When an O atom (bonded to 3 In and 1 Zn; 3.65 Å from the defect) at interstitial H (charge +1; as a hydroxyl; nearest metals In at 2.6 Å, In at 2.6 Å, Ga at 2.6 Å, Ga at 2.7 Å and In at 3.0 Å) in amorphous 3:2:1 indium-gallium-zinc oxide is calculated with r2SCAN meta-GGA (remark: such values missed their lab check; a learned potential made the glass), the quadrupole coupling C_Q of ¹⁷O is -1.52 MHz and the field-gradient asymmetry η is 0.73.

When an O atom (bonded to 1 In, 1 Ga and 1 Zn; 3.29 Å from the defect) at an O vacancy holding one H (charge -1; as H on metal; the missing O was bonded to 1 In and 2 Ga; nearest metals Ga at 1.8 Å, Ga at 2.0 Å, In at 2.5 Å, Zn at 3.3 Å and Ga at 3.4 Å) in amorphous 1:4:1 indium-gallium-zinc oxide is calculated with r2SCAN meta-GGA (remark: such values missed their lab check; a learned potential made the glass; it may ionize in a larger cell; metals trap two of the electrons, and in HSE06 such forms are almost never as stable as charge +1; the sign means little, as η is near 1), the quadrupole coupling C_Q of ¹⁷O is -5.11 MHz and the field-gradient asymmetry η is 0.90.

We ran HSE06 on r2SCAN geometries on an O atom (bonded to 4 In; 3.54 Å from the defect) at an O vacancy (charge +2; the missing O was bonded to 2 In and 2 Zn; nearest metals Zn at 2.1 Å, In at 2.4 Å, Zn at 2.5 Å, In at 2.7 Å and In at 3.2 Å) in amorphous In-Zn oxide (In:Zn = 2:1) (remark: such values missed their lab check; a learned potential made the glass; the sign means little, as η is near 1) and found that its quadrupole coupling C_Q of ¹⁷O is -2.32 MHz.

We ran r2SCAN with semicore states on an O atom (bonded to 4 Ga at 1.90 to 2.15 Å) in amorphous In-Ga oxide (In:Ga = 2:1) (defect-free, quenched sample 4) (remark: such values missed their lab check; a learned potential made the glass) and found that its quadrupole coupling C_Q of ¹⁷O is 1.53 MHz.